Crystal & Space group & Case & Theory & Shortest bond length of Sn at the dislocation core [Å] & Löwdin Q(Sn), core site [e] & Distance r from the core center, most stable site [Å] & Excess Voronoi volume of its most stable site in the clean dislocation core [%] \\
\hline
Rh & Fm-3m & Sn on Rh's site at the 1/2⟨110⟩ edge dislocation, Burgers vector 1/2⟨110⟩, line along ⟨112⟩, glide plane (111), one defect per 9.3 Å of line & PBEsol & 2.62 & -0.22 & 3.0 & 6.7 \\